Relaxed structures from a DFT study of interstitial Ag in B4C (Cm)

They can include metastable forms and reference structures, such as a clean host or a free molecule. Learned potentials proposed many of the starting structures, and made any amorphous part.

A periodic cell (AgB96C24, charge +1), relaxed in r2SCAN with forces of up to 0.14 eV/Å left:
121
Lattice="-4.8622 0 8.8409 -8.7521 -5.594 -0.0004 8.7521 -5.594 0.0004" pbc="T T T"
B 0.863 -9.724 0.507
B 0.863 -7.057 0.507
B 5.254 -6.954 0.515
B -3.397 -6.936 0.464
B 5.36 -4.253 0.463
B -3.497 -4.233 0.513
B 0.838 -4.193 0.494
B 0.84 -1.399 0.494
B -1.942 -9.277 1.326
B -1.943 -7.506 1.324
B -4.778 -7.225 1.345
B -6.317 -6.308 1.289
B 2.444 -4.889 1.282
B -6.39 -4.605 1.35
B 3.977 -3.964 1.343
B -1.999 -3.699 1.34
B -1.998 -1.897 1.338
B -0.56 -10.254 1.411
B 3.813 -7.495 1.422
B 2.361 -6.589 1.353
B -0.561 -6.523 1.413
B -0.591 -4.705 1.414
B -4.939 -3.69 1.424
B -0.592 -0.882 1.418
Ag 2.387 -2.806 1.726
B 0.923 -9.734 2.267
B 0.922 -7.045 2.265
B 5.318 -6.964 2.265
B -7.907 -6.943 2.314
B -3.36 -6.943 2.26
B -3.433 -4.222 2.263
B 0.84 -4.239 2.318
B 5.394 -4.243 2.26
B -2.518 -8.389 2.775
B 1.799 -5.638 2.783
B -6.953 -5.547 2.784
B -2.58 -2.796 2.783
B -4.28 -8.389 2.879
B -0.003 -5.636 2.903
B -8.755 -5.549 2.902
B -4.358 -2.796 2.891
C 1.065 -8.389 3.107
C -3.275 -5.587 3.102
C 5.476 -5.598 3.104
C 0.944 -2.793 3.217
B -4.633 -5.59 3.547
B 4.119 -5.596 3.55
B -0.267 -8.392 3.599
B -0.386 -2.795 3.658
C -1.607 -8.391 4.086
C -5.978 -5.587 4.052
C 2.773 -5.597 4.052
C -1.713 -2.796 4.115
C -5.058 -8.389 4.373
B -11.178 -5.597 4.427
C -9.459 -5.582 4.394
B -2.426 -5.593 4.426
C -0.707 -5.604 4.394
B -6.802 -2.798 4.411
C -5.074 -2.796 4.38
B 1.924 -2.797 4.461
B -1.563 -9.748 4.946
B -1.561 -7.033 4.945
B 2.823 -6.954 4.928
B -5.929 -6.95 4.921
B -5.927 -4.233 4.928
B 2.824 -4.237 4.921
B -1.572 -4.16 4.957
B -1.57 -1.434 4.958
B -4.416 -9.291 5.738
B -4.415 -7.492 5.737
B -4.423 -1.898 5.749
B -2.999 -10.275 5.848
B 1.377 -7.478 5.841
B -8.801 -6.498 5.76
B -2.998 -6.505 5.849
B -0.05 -6.495 5.755
B -8.802 -4.694 5.754
B -0.048 -4.692 5.759
B -7.375 -3.706 5.843
B -4.424 -3.698 5.751
B -7.368 -7.476 5.86
B -3.006 -4.69 5.86
B 1.384 -3.707 5.863
B -3.006 -0.9 5.864
B -1.483 -9.76 6.69
B -5.844 -6.967 6.667
B -1.482 -7.02 6.688
B 2.897 -6.964 6.676
B -5.856 -4.22 6.675
B -1.486 -4.175 6.7
B 2.908 -4.218 6.667
B -1.484 -1.417 6.7
B -4.97 -8.389 7.178
B -9.36 -5.588 7.205
B -0.608 -5.597 7.205
B -4.997 -2.795 7.188
B -6.741 -8.39 7.307
B -11.159 -5.578 7.321
B -2.407 -5.61 7.321
B -6.782 -2.796 7.317
C -1.346 -8.39 7.512
C -5.705 -5.602 7.489
C 3.05 -5.582 7.488
C -1.327 -2.796 7.529
B -7.053 -5.557 7.927
B 1.701 -5.632 7.925
B -2.701 -2.795 7.902
B -2.693 -8.388 7.971
C -4.037 -8.39 8.469
C -8.376 -5.567 8.463
C 0.378 -5.62 8.461
C -4.038 -2.794 8.466
B -4.872 -11.163 8.821
B -9.161 -8.395 8.821
C -7.441 -8.391 8.784
C -11.895 -5.561 8.798
B -4.872 -5.619 8.82
C -3.144 -5.625 8.796
B -9.231 -2.798 8.829
C -7.504 -2.795 8.811

A periodic cell (AgB96C24, charge +3), relaxed in r2SCAN with forces of up to 0.57 eV/Å left:
121
Lattice="-4.8622 0 8.8409 -8.7521 -5.594 -0.0004 8.7521 -5.594 0.0004" pbc="T T T"
B 0.882 -9.759 0.513
B -3.494 -6.972 0.508
B 0.886 -7.048 0.514
B 5.157 -6.938 0.504
B -3.592 -4.269 0.497
B 0.895 -4.174 0.519
B 5.262 -4.24 0.508
B 0.901 -1.442 0.517
B -1.982 -9.303 1.328
B -1.983 -7.505 1.326
B -6.339 -6.501 1.335
B 2.368 -6.51 1.33
B -6.384 -4.703 1.326
B 2.409 -4.711 1.335
B -2.094 -3.812 1.26
B -2.095 -1.806 1.259
B -0.56 -10.272 1.416
B -4.929 -7.496 1.419
B 3.75 -7.492 1.402
B -0.56 -6.531 1.421
B -0.587 -4.759 1.381
B -5.001 -3.718 1.402
B 3.824 -3.719 1.422
B -0.583 -0.857 1.379
B -3.508 -4.254 2.247
B 0.951 -9.766 2.265
B -7.701 -7.008 2.304
B -3.418 -6.982 2.253
B 0.95 -7.037 2.265
B 5.243 -6.961 2.251
B 1.046 -4.199 2.309
B 5.338 -4.232 2.254
Ag -0.702 -2.806 2.531
B -2.533 -8.403 2.773
B -6.915 -5.578 2.791
B 1.835 -5.631 2.792
B -4.311 -8.404 2.883
B -8.715 -5.59 2.885
B 0.035 -5.62 2.889
B -4.474 -2.81 2.884
B -2.774 -2.812 2.893
C 1.082 -8.402 3.084
C -3.309 -5.617 3.081
C 5.443 -5.598 3.085
C 1.218 -2.804 3.173
B -0.261 -8.403 3.555
B -4.647 -5.593 3.553
B 4.104 -5.617 3.554
C -1.596 -8.403 4.071
C -5.976 -5.589 4.084
C 2.774 -5.621 4.084
C -1.94 -2.819 4.214
B -6.61 -8.403 4.407
C -4.967 -8.4 4.403
B 1.923 -8.403 4.418
C -9.468 -5.602 4.351
B -2.451 -5.623 4.401
C -0.721 -5.604 4.353
B 6.306 -5.595 4.401
C -5.117 -2.807 4.395
B 0.409 -2.785 4.729
B -1.557 -9.768 4.92
B -1.554 -7.039 4.92
B 2.806 -6.975 4.949
B -5.853 -6.925 4.946
B 2.892 -4.288 4.946
B -5.943 -4.235 4.946
B -1.64 -4.166 4.941
B -1.637 -1.466 4.945
B -8.862 -6.581 5.668
B -0.037 -6.481 5.725
B -8.788 -4.733 5.72
B -0.115 -4.639 5.671
B -2.983 -10.294 5.847
B -4.388 -9.313 5.77
B -7.297 -7.496 5.845
B -4.384 -7.5 5.771
B 1.361 -7.487 5.842
B -7.39 -3.722 5.842
B -4.446 -3.711 5.771
B 1.445 -3.706 5.842
B -4.445 -1.912 5.769
B -2.982 -6.516 5.852
B -3.037 -4.715 5.863
B -3.032 -0.909 5.864
B -5.818 -6.961 6.704
B -1.454 -7.016 6.667
B 2.875 -6.985 6.695
B 2.927 -4.251 6.701
B -10.211 -4.197 6.669
B -5.877 -4.227 6.693
B -1.515 -4.178 6.699
B -1.517 -1.441 6.7
B -4.972 -8.403 7.221
B -9.348 -5.643 7.187
B -0.592 -5.569 7.184
B -5 -2.809 7.219
B -6.757 -8.403 7.342
B -11.149 -5.604 7.321
B -2.399 -5.607 7.319
B -6.807 -2.81 7.32
C -1.342 -8.398 7.471
C -5.732 -5.604 7.514
C 3.018 -5.607 7.513
C -1.361 -2.81 7.508
B -2.682 -8.401 7.973
B -7.069 -5.582 8.013
B 1.682 -5.63 8.016
B -2.705 -2.809 7.992
C -4.02 -8.403 8.492
C -8.424 -5.618 8.477
C 0.327 -5.592 8.479
C -4.04 -2.808 8.506
C -7.498 -8.401 8.804
B -0.521 -8.401 8.815
C -11.867 -5.605 8.807
B -4.839 -5.614 8.817
C -3.116 -5.604 8.806
C -7.538 -2.81 8.809
B -0.482 -2.811 8.828
B -4.838 -0.007 8.814

A periodic cell (AgB96C24, charge -1), relaxed in r2SCAN with forces of up to 0.16 eV/Å left:
121
Lattice="-4.8622 0 8.8409 -8.7521 -5.594 -0.0004 8.7521 -5.594 0.0004" pbc="T T T"
B 0.023 -5.62 0.016
B 4.369 -2.801 0.012
B 5.294 -6.954 0.439
B 0.883 -9.75 0.527
B -3.516 -6.954 0.537
B 0.898 -7.044 0.541
B -3.499 -4.248 0.493
B 0.883 -4.168 0.515
B 5.234 -4.242 0.544
B 0.898 -1.434 0.504
B -1.95 -1.9 1.246
B 3.853 -7.456 1.296
B -6.355 -6.489 1.335
B 2.41 -6.49 1.349
B -6.361 -4.693 1.339
B 2.391 -4.7 1.341
B -1.976 -3.723 1.284
B -0.569 -10.283 1.426
B -2.02 -9.315 1.368
B -4.949 -7.485 1.441
B -2.008 -7.499 1.362
B -0.559 -6.521 1.446
B -0.557 -4.702 1.416
B -4.937 -3.695 1.375
B 3.797 -3.707 1.445
B -0.544 -0.914 1.395
B 5.408 -6.936 2.145
B -3.419 -4.22 2.23
B 0.963 -1.425 2.245
B 0.951 -9.768 2.273
B -3.458 -6.96 2.3
B 0.966 -7.026 2.287
B 5.264 -4.268 2.318
B 0.956 -4.179 2.258
B -2.473 -2.777 2.652
B -4.349 -2.708 2.691
B -2.574 -8.408 2.795
B -6.94 -5.608 2.785
B 1.821 -5.577 2.819
B -4.363 -8.403 2.92
B -8.732 -5.601 2.88
B 0.032 -5.606 2.894
C 1.09 -8.402 3.111
C 5.313 -5.668 3.102
C -3.362 -5.574 3.136
C 1.175 -2.797 3.062
B -0.154 -2.791 3.498
B -0.245 -8.404 3.593
B 3.91 -6.118 3.647
B -4.699 -5.457 3.738
C -5.144 -2.063 3.933
C -1.466 -2.774 4.011
C -1.598 -8.406 4.065
C -6.066 -5.667 4.091
C 2.661 -5.46 4.147
B -6.799 -8.375 4.438
C -5.067 -8.389 4.418
C -9.463 -5.589 4.368
B -2.417 -5.638 4.422
C -0.686 -5.622 4.386
B 6.254 -5.604 4.387
B -6.637 -2.796 4.361
Ag -3.422 -3.038 4.704
B -1.571 -9.767 4.913
B -1.539 -7.064 4.935
B -1.474 -4.21 4.935
B 2.815 -4.179 4.946
B -1.509 -1.396 4.92
B -5.938 -6.975 4.958
B 2.701 -6.787 4.992
B -5.954 -4.363 5.027
B -8.81 -4.689 5.723
B -3 -10.259 5.839
B -4.428 -9.292 5.769
B -4.425 -7.504 5.775
B 1.364 -7.518 5.841
B -8.789 -6.485 5.767
B -0.038 -6.531 5.761
B -0.02 -4.716 5.774
B -7.371 -3.732 5.811
B -7.38 -7.484 5.872
B -2.973 -6.564 5.859
B 1.38 -3.691 5.87
B -4.508 -1.701 5.867
B -3.007 -0.84 5.904
B -2.995 -4.83 5.973
B -4.558 -4.08 5.997
B -1.477 -9.768 6.661
B -5.865 -6.99 6.71
B -1.458 -7.047 6.684
B 2.831 -6.971 6.723
B -1.458 -4.206 6.708
B 2.893 -4.216 6.697
B -1.474 -1.417 6.684
B -5.998 -4.29 6.775
B -4.984 -8.398 7.222
B -9.353 -5.587 7.194
B -0.58 -5.619 7.204
B -5.007 -2.845 7.197
B -6.788 -8.4 7.344
B -11.134 -5.571 7.322
B -6.796 -2.824 7.317
B -2.353 -5.648 7.362
C -1.345 -8.415 7.484
C 3.028 -5.581 7.54
C -1.36 -2.807 7.512
C -5.741 -5.678 7.588
B -2.685 -8.406 7.978
B -7.078 -5.587 8.019
B 1.692 -5.567 7.994
B -2.705 -2.806 7.995
C -4.017 -8.393 8.504
C -8.429 -5.604 8.489
C 0.355 -5.575 8.477
C -4.044 -2.802 8.493
C -7.515 -8.395 8.833
B -13.59 -5.591 8.831
C -11.862 -5.584 8.808
C -3.11 -5.609 8.826
B -9.211 -2.806 8.777
C -7.503 -2.812 8.757

A periodic cell (AgB96C24, charge -2, net moment 1 μB), relaxed in r2SCAN with forces of up to 0.16 eV/Å left:
121
Lattice="-4.8622 0 8.8409 -8.7521 -5.594 -0.0004 8.7521 -5.594 0.0004" pbc="T T T"
C -7.026 -5.606 0.003
B -0.006 -0.009 0.023
B 0.952 -7.055 0.438
B 0.871 -9.769 0.541
B -3.49 -6.944 0.524
B 5.248 -6.921 0.485
B -3.526 -4.201 0.497
B 5.269 -4.219 0.502
B 0.937 -4.143 0.502
B 0.865 -1.45 0.56
B 2.458 -6.486 1.242
B -0.509 -4.623 1.211
B -2 -3.626 1.242
B -1.98 -9.292 1.345
B -1.961 -7.5 1.339
B 2.436 -4.681 1.303
B -2.003 -1.862 1.331
B -0.57 -10.285 1.442
B -4.949 -7.498 1.424
B 3.827 -7.456 1.372
B -6.388 -6.528 1.392
B -0.46 -6.545 1.353
B -6.39 -4.714 1.362
B -4.986 -3.668 1.393
B 3.835 -3.699 1.405
B -0.579 -0.908 1.448
B 1.113 -7.133 2.14
B 5.305 -6.935 2.245
B -3.522 -4.168 2.226
B 0.929 -9.784 2.3
B -3.457 -6.99 2.252
B 1.004 -4.206 2.27
B 5.331 -4.205 2.258
B 0.885 -1.484 2.34
B 1.967 -5.62 2.711
B -2.529 -8.393 2.8
B -6.955 -5.621 2.817
B -2.58 -2.727 2.785
B -4.349 -8.393 2.888
B 0.348 -5.861 2.922
B -8.75 -5.602 2.917
B -4.382 -2.767 2.875
C -3.516 -5.604 2.994
Ag -1.45 -5.007 3.005
C 1.053 -8.43 3.063
C 5.462 -5.574 3.084
C 0.964 -2.876 3.178
B 4.144 -5.575 3.602
B -0.243 -7.967 3.731
B -4.694 -5.562 3.741
B -0.33 -3.187 3.957
C -1.652 -8.434 4.11
C -6.061 -5.579 4.147
C 2.808 -5.592 4.089
C -1.714 -2.673 4.123
C -0.205 -6.506 4.215
B -2.45 -11.163 4.436
C -5.085 -8.381 4.392
B 1.916 -8.379 4.397
C -9.465 -5.568 4.41
C -5.095 -2.78 4.396
B 1.932 -2.801 4.424
B -2.775 -5.589 4.53
B -1.589 -9.741 4.935
B -1.686 -7.024 4.888
B 2.811 -6.957 4.947
B 2.797 -4.226 4.95
B -5.958 -6.952 4.965
B -5.98 -4.207 4.968
B -1.665 -4.018 5.013
B -1.579 -1.371 4.953
B -4.446 -9.287 5.764
B -4.446 -7.5 5.79
B -8.815 -6.468 5.771
B 0.014 -6.393 5.757
B -8.825 -4.668 5.764
B -0.109 -4.507 5.772
B -4.469 -3.667 5.799
B -4.436 -1.885 5.779
B -3.02 -10.265 5.867
B -7.382 -7.463 5.871
B 1.381 -7.456 5.909
B -3.045 -6.496 5.91
B -3.08 -4.627 5.901
B -7.409 -3.666 5.864
B 1.365 -3.655 5.9
B -3.015 -0.88 5.879
B -1.475 -6.98 6.639
B -1.5 -9.74 6.691
B -10.248 -6.976 6.703
B -5.87 -6.968 6.699
B 2.895 -6.957 6.703
B -5.889 -4.198 6.706
B 2.879 -4.218 6.702
B -1.526 -4.097 6.72
B -4.996 -8.399 7.216
B -9.374 -5.566 7.213
B -0.619 -5.518 7.15
B -5.001 -2.783 7.23
B -6.773 -8.376 7.342
B -11.172 -5.576 7.348
B -2.406 -5.552 7.305
B -6.781 -2.779 7.33
C -1.337 -8.347 7.488
C -5.724 -5.594 7.501
C 3.028 -5.589 7.531
C -1.354 -2.728 7.553
B -2.682 -8.401 7.924
B 1.661 -5.591 7.931
B -7.063 -5.574 7.992
B -2.694 -2.773 7.987
C -4.007 -8.437 8.462
C -8.407 -5.573 8.496
C 0.33 -5.563 8.457
C -4.03 -2.778 8.495
B -9.222 -8.372 8.839
C -7.495 -8.381 8.816
B -0.492 -8.36 8.804
B -4.806 -5.613 8.782
C -3.071 -5.585 8.769
C -7.523 -2.749 8.787

A periodic cell (AgB96C24, net moment 1 μB), relaxed in r2SCAN with forces of up to 0.14 eV/Å left:
121
Lattice="-4.8622 0 8.8409 -8.7521 -5.594 -0.0004 8.7521 -5.594 0.0004" pbc="T T T"
B 4.37 -8.38 0.006
B 0.848 -9.728 0.518
B 0.829 -7.069 0.516
B -3.393 -6.911 0.478
B 5.249 -6.95 0.526
B -3.508 -4.22 0.524
B 0.804 -4.2 0.499
B 5.286 -4.241 0.52
B 0.837 -1.403 0.501
B -1.965 -9.273 1.331
B -1.974 -7.491 1.339
B -4.791 -7.132 1.327
B -6.34 -6.306 1.296
B 2.345 -4.938 1.316
B -2.011 -3.695 1.34
B -2.003 -1.897 1.337
B -0.578 -10.255 1.42
B 3.799 -7.489 1.449
B 2.307 -6.626 1.373
B -0.598 -6.528 1.419
B -0.618 -4.71 1.418
B -6.405 -4.597 1.359
B -4.946 -3.685 1.441
B -0.594 -0.888 1.423
B 3.932 -4.307 1.588
Ag 2.522 -2.857 1.717
B -3.304 -9.877 2.32
B 0.907 -9.741 2.278
B 0.875 -7.058 2.281
B -3.398 -6.928 2.276
B 5.331 -6.947 2.284
B -3.437 -4.214 2.276
B 0.84 -4.247 2.301
B 0.871 -1.363 2.296
B -2.531 -8.384 2.786
B 1.74 -5.662 2.822
B -6.96 -5.549 2.793
B -2.577 -2.791 2.793
B -4.285 -8.384 2.939
B -8.759 -5.565 2.911
B -0.033 -5.637 2.913
B -4.353 -2.787 2.905
C 1.051 -8.402 3.12
C -3.272 -5.573 3.121
C 5.556 -5.622 3.135
B 4.094 -5.388 3.129
C 0.971 -2.794 3.179
B -4.638 -5.609 3.531
B -0.278 -8.394 3.613
B -0.359 -2.799 3.636
C 2.825 -5.578 3.987
C -1.616 -8.387 4.101
C -5.98 -5.588 4.058
C -1.684 -2.795 4.118
C -5.058 -8.381 4.407
B 1.96 -8.376 4.412
C -9.457 -5.586 4.413
B -2.437 -5.588 4.446
C -0.725 -5.603 4.408
C -5.067 -2.782 4.383
B 1.922 -2.799 4.457
B -2.433 -0.02 4.454
B -5.941 -6.951 4.936
B 2.86 -6.911 4.889
B 2.827 -4.254 4.902
B -5.925 -4.225 4.928
B -1.569 -9.752 4.958
B -1.571 -7.032 4.96
B -1.579 -4.157 4.97
B -1.561 -1.434 4.976
B -4.428 -9.296 5.755
B -4.432 -7.492 5.767
B 1.389 -7.46 5.827
B -8.8 -6.492 5.776
B -0.055 -6.493 5.766
B -8.802 -4.686 5.764
B -0.058 -4.696 5.767
B -7.372 -3.694 5.841
B -4.428 -3.69 5.758
B -4.422 -1.888 5.75
B -3.007 -10.277 5.858
B -7.381 -7.482 5.862
B -3.012 -6.503 5.867
B -3.013 -4.685 5.875
B 1.375 -3.717 5.852
B -3.005 -0.903 5.878
B -1.49 -9.757 6.699
B -5.869 -6.971 6.682
B -1.491 -7.018 6.702
B 2.896 -6.953 6.665
B -5.859 -4.216 6.676
B -1.49 -4.173 6.714
B 2.891 -4.226 6.666
B -1.485 -1.413 6.715
B -5 -8.398 7.192
B -9.362 -5.58 7.216
B -0.615 -5.596 7.221
B -5.004 -2.788 7.188
B -6.778 -8.404 7.312
B -11.163 -5.575 7.329
B -2.419 -5.61 7.335
B -6.788 -2.786 7.308
C -1.367 -8.387 7.532
C -5.727 -5.599 7.489
C 3.029 -5.586 7.501
C -1.342 -2.794 7.542
B -2.717 -2.799 7.919
B -2.717 -8.393 7.987
B -7.063 -5.559 7.966
B 1.687 -5.606 7.967
C -4.065 -8.399 8.478
C 0.359 -5.608 8.483
C -8.39 -5.543 8.475
C -4.052 -2.798 8.479
B -4.88 -11.166 8.827
C -7.506 -8.395 8.793
B -9.188 -8.332 8.836
C -11.904 -5.556 8.805
B -4.902 -5.625 8.825
C -3.175 -5.639 8.805
C -7.511 -2.787 8.81

A periodic cell (AgB96C24, charge +2, net moment 1 μB), relaxed in r2SCAN with forces of up to 0.45 eV/Å left:
121
Lattice="-4.8622 0 8.8409 -8.7521 -5.594 -0.0004 8.7521 -5.594 0.0004" pbc="T T T"
B 0.888 -9.746 0.516
B 0.891 -7.061 0.516
B -3.504 -6.969 0.512
B 5.156 -6.939 0.512
B -3.593 -4.271 0.509
B 0.905 -4.196 0.512
B 5.251 -4.241 0.512
B 0.907 -1.422 0.514
B -2.109 -3.842 1.231
B -2.111 -1.775 1.23
B -1.99 -9.298 1.323
B -1.99 -7.51 1.321
B -6.342 -6.49 1.338
B 2.376 -6.528 1.34
B -6.376 -4.687 1.337
B 2.41 -4.725 1.337
B -0.557 -10.249 1.417
B -4.936 -7.493 1.428
B 3.771 -7.502 1.433
B -0.557 -6.554 1.419
B -0.595 -4.81 1.364
B -4.98 -3.708 1.435
B 3.816 -3.718 1.43
B -0.595 -0.805 1.366
Ag -0.643 -2.805 2.232
B 0.952 -9.759 2.271
B -7.698 -6.995 2.313
B -3.42 -6.981 2.258
B 0.952 -7.046 2.27
B 5.278 -6.974 2.28
B -3.471 -4.237 2.278
B 1.051 -4.217 2.313
B 5.333 -4.23 2.257
B -2.54 -8.403 2.772
B -6.912 -5.569 2.795
B 1.839 -5.643 2.795
B -4.321 -8.403 2.894
B -8.713 -5.579 2.892
B 0.037 -5.632 2.892
B -4.393 -2.809 2.925
B -2.651 -2.807 2.902
C 1.086 -8.402 3.098
C -3.303 -5.617 3.088
C 5.447 -5.595 3.09
C 1.192 -2.81 3.172
B -0.259 -8.404 3.567
B -4.642 -5.601 3.565
B 4.108 -5.609 3.565
C -1.601 -8.403 4.068
C -5.975 -5.59 4.087
C 2.775 -5.621 4.088
C -1.586 -2.811 4.228
B -6.672 -8.402 4.413
C -4.999 -8.401 4.405
C -9.461 -5.582 4.371
B -2.446 -5.62 4.41
C -0.709 -5.627 4.371
B 6.306 -5.596 4.411
B -6.811 -2.811 4.423
C -5.091 -2.809 4.411
B 0.134 -2.813 4.475
B -1.563 -9.758 4.931
B -1.559 -7.049 4.93
B -5.902 -6.941 4.941
B 2.85 -4.271 4.941
B 2.817 -6.974 4.954
B -5.933 -4.239 4.954
B -1.592 -4.198 4.96
B -1.591 -1.424 4.962
B -8.836 -6.499 5.711
B -0.041 -6.515 5.747
B -8.794 -4.699 5.745
B -0.085 -4.716 5.707
B -4.418 -9.312 5.767
B -7.375 -7.509 5.811
B -4.417 -7.498 5.767
B 1.372 -7.496 5.847
B -7.38 -3.716 5.848
B -4.433 -3.711 5.781
B 1.377 -3.698 5.812
B -4.433 -1.911 5.779
B -2.999 -10.288 5.854
B -2.997 -6.518 5.855
B -3.022 -4.712 5.861
B -3.02 -0.908 5.862
B -1.475 -9.775 6.681
B -5.863 -6.97 6.694
B -1.471 -7.03 6.678
B 2.88 -6.982 6.702
B -5.871 -4.23 6.702
B -1.497 -4.192 6.698
B 2.888 -4.242 6.692
B -1.498 -1.425 6.697
B -5.007 -8.402 7.211
B -9.352 -5.613 7.195
B -0.597 -5.598 7.192
B -4.993 -2.808 7.227
B -6.801 -8.403 7.317
B -11.146 -5.599 7.321
B -2.395 -5.613 7.319
B -6.807 -2.809 7.321
C -1.368 -8.4 7.498
C -5.74 -5.615 7.515
C 3.011 -5.598 7.514
C -1.349 -2.809 7.499
B -2.713 -8.403 7.97
B -7.074 -5.581 8.029
B 1.679 -5.63 8.03
B -2.693 -2.808 7.977
C -4.048 -8.402 8.483
C -8.434 -5.612 8.487
C 0.319 -5.596 8.487
C -4.023 -2.808 8.509
B -4.834 -11.175 8.809
C -7.515 -8.401 8.798
B -0.523 -8.403 8.829
C -11.862 -5.588 8.807
B -4.833 -5.633 8.81
C -3.108 -5.621 8.806
C -7.558 -2.809 8.795
B -0.493 -2.809 8.833

A periodic cell (AgB96C24, charge +1), relaxed in r2SCAN with forces of up to 0.19 eV/Å left:
121
Lattice="-4.8622 0 8.8409 -8.7521 -5.594 -0.0004 8.7521 -5.594 0.0004" pbc="T T T"
B -4.357 -2.8 0.003
B 4.367 -2.8 0.01
B 0.881 -9.758 0.515
B -3.516 -6.956 0.533
B 0.884 -7.027 0.514
B 5.25 -6.954 0.529
B -3.501 -4.238 0.527
B 0.875 -4.157 0.519
B 5.239 -4.236 0.533
B 0.878 -1.441 0.518
B -2 -9.296 1.321
B -2 -7.493 1.32
B -6.367 -6.501 1.339
B 2.394 -6.49 1.327
B -6.358 -4.704 1.326
B 2.384 -4.692 1.339
B -1.989 -3.702 1.341
B -1.99 -1.898 1.341
B -0.565 -10.275 1.427
B -4.952 -7.484 1.435
B 3.811 -7.484 1.43
B -0.564 -6.51 1.429
B -0.565 -4.69 1.429
B -4.941 -3.707 1.431
B 3.8 -3.707 1.436
B -0.564 -0.908 1.431
B 0.969 -9.77 2.257
B -3.431 -6.968 2.278
B 0.97 -7.015 2.256
B 5.322 -6.971 2.274
B -3.428 -4.221 2.272
B 0.953 -4.172 2.261
B 5.322 -4.225 2.277
B 0.955 -1.426 2.26
B -2.529 -8.393 2.739
B -6.925 -5.597 2.778
B 1.827 -5.594 2.779
B -2.554 -2.798 2.787
B -4.38 -8.395 2.896
B -8.709 -5.61 2.894
B 0.043 -5.582 2.894
B -4.344 -2.8 2.906
C 1.214 -8.392 3.056
C -3.297 -5.593 3.108
C 5.454 -5.6 3.108
C 1.061 -2.798 3.078
B -0.131 -8.398 3.437
B -0.281 -2.798 3.539
B -4.646 -5.598 3.576
B 4.105 -5.594 3.58
C -1.449 -8.395 3.936
C -5.993 -5.594 4.072
C 2.757 -5.598 4.073
C -1.603 -2.798 4.071
C -5.194 -8.398 4.374
C -9.418 -5.641 4.384
B -2.411 -5.553 4.416
C -0.667 -5.55 4.384
B -6.764 -2.8 4.417
C -5.049 -2.798 4.402
B 1.892 -2.802 4.415
B -2.411 -0.046 4.415
B -1.417 -9.838 4.878
B -1.408 -6.952 4.874
B 2.835 -6.953 4.945
B -5.999 -6.943 4.942
B 2.752 -4.254 4.944
B -5.913 -4.24 4.944
B -1.54 -4.135 4.938
B -1.54 -1.464 4.939
Ag -2.965 -8.389 5.321
B -4.592 -9.463 5.849
B 1.397 -7.484 5.848
B -8.805 -6.52 5.772
B -0.006 -6.478 5.783
B -8.758 -4.719 5.778
B -0.052 -4.677 5.77
B -2.979 -4.625 5.849
B -7.355 -3.707 5.848
B -4.416 -3.689 5.767
B -4.417 -1.91 5.764
B -3.037 -10.436 5.892
B -7.426 -7.498 5.858
B -4.594 -7.317 5.861
B -3.042 -6.339 5.901
B 1.327 -3.696 5.862
B -2.981 -0.968 5.852
B -5.964 -6.958 6.737
B -1.445 -6.983 6.702
B 2.899 -6.971 6.693
B -10.197 -4.207 6.703
B -5.852 -4.221 6.692
B -1.468 -4.152 6.696
B 2.796 -4.234 6.736
B -1.468 -1.444 6.696
B -5.063 -8.391 7.246
B -9.346 -5.616 7.218
B -0.592 -5.575 7.22
B -4.98 -2.798 7.211
B -6.843 -8.395 7.345
B -11.137 -5.622 7.334
B -2.384 -5.567 7.336
B -6.772 -2.8 7.32
C -1.349 -8.393 7.528
C -5.754 -5.577 7.54
C 3 -5.615 7.54
C -1.352 -2.799 7.53
B -7.086 -5.579 8.033
B 1.669 -5.611 8.034
B -2.698 -2.799 8.001
B -2.688 -8.393 8.054
C -4.051 -8.392 8.493
C -8.427 -5.603 8.517
C 0.328 -5.588 8.517
C -4.037 -2.798 8.501
C -7.541 -8.392 8.816
C -11.872 -5.608 8.81
B -4.855 -5.596 8.837
C -3.12 -5.58 8.81
C -7.496 -2.797 8.811
B -4.854 -0.003 8.837
